| crystal | space group | case | measured | theory | result |
|---|---|---|---|---|---|
| BiF5 | I4/m | - | a = 6.565, c = 4.23 Å (tetragonal), density = 5.4 g/cm³ (tetragonal) | PBE+D3(BJ) | lattice parameter along the a axis 6.573 angstrom; c 4.338 angstrom; theoretical density 5.386 g cm⁻³; average nearest-neighbor distance ⟨dNN⟩ 2.027 angstrom; mean Bi–neighbor distance (6 nearest neighbors) 2.055 angstrom |
| Fe2Ni | P-3m1 | - | - | DFT (PBEsol) | lattice parameter along the a axis 3.962 angstrom; c 2.417 angstrom; theoretical density 8.610 g cm⁻³; average nearest-neighbor distance ⟨dNN⟩ 2.407 angstrom; minimum distance between any two atoms 2.401 angstrom |
| RuGe | Pm-3m | - | - | DFT (r2SCAN) | lattice parameter along the a axis 3.012 angstrom |
| BiSbSeTe₂ | - | 2D slab | - | DFT (r2SCAN) | lattice parameter along the a axis 4.260 angstrom; b-axis lattice constant 7.398 angstrom; average nearest-neighbor distance ⟨dNN⟩ 3.004 angstrom; thickness between the outermost atoms 7.185 angstrom; mean Se–neighbor distance (6 nearest neighbors) 3.070 angstrom |
| Zn₂Cd₄S₃Se₃ | P3m1 | - | - | DFT (r2SCAN) | lattice parameter along the a axis 4.121 angstrom; c 20.46 angstrom |
| TaZrS₄ | P2/m | - | - | PBE+D3(BJ) | lattice parameter along the a axis 5.744 angstrom; b-axis lattice constant 3.456 angstrom; c 6.023 angstrom; theoretical density 5.561 g cm⁻³; average nearest-neighbor distance ⟨dNN⟩ 2.483 angstrom; β angle of the conventional unit cell 90.31 degrees |
| rock-salt NaI | - | - | a = 6.47 Å (fcc, 298 K) | DFT (PBEsol) | lattice parameter along the a axis 6.405 angstrom |
| Cu6Ir3Pt | P-6m2 | Pb substituting for Pt, 14.3% Pb | - | DFT (PBEsol) | lattice parameter along the a axis 2.649 angstrom; c 21.33 angstrom; mean dopant-site bond length (CN = 12) 2.792 angstrom; relative change in volume per atom 0.820 % |
| AlIn₃P₂As₂ | Pmm2 | - | - | DFT (r2SCAN) | lattice parameter along the a axis 4.155 angstrom; b-axis lattice constant 8.352 angstrom; c 5.892 angstrom |
| LuSe | - | (110)-cut slab, about 10 Å thick | - | DFT (PBEsol) | lattice parameter along the a axis 3.924 angstrom; b-axis lattice constant 5.549 angstrom; average nearest-neighbor distance ⟨dNN⟩ 2.736 angstrom; thickness between the outermost atoms 8.098 angstrom |
| NbAlO₄ | Pnc2 | Si on the Al site (SiAl), 1 in 4 | - | DFT (PBEsol) | lattice parameter along the a axis 4.829 angstrom; b-axis lattice constant 4.580 angstrom; c 5.392 angstrom; mean dopant-site bond length (CN = 6) 1.818 angstrom; relative change in volume per atom -1.291 % |
| SnCuAg₂ | Pmm2 | Ga on the Sn site (GaSn) (site 1 of 2), 12.5% Ga | - | DFT (PBE) | lattice parameter along the a axis 4.677 angstrom; b-axis lattice constant 6.010 angstrom; c 5.028 angstrom; mean dopant-site bond length (CN = 12) 2.860 angstrom; relative change in volume per atom -1.375 % |